Crystal & Symmetry & Method & Remark & Total-energy difference E − E(ordered P2/c) [meV per atom] \\
\hline
Hf2N2O & C2/c & MS2 & doubtful: it includes the strain energy of another functional's geometry & -29.21 \\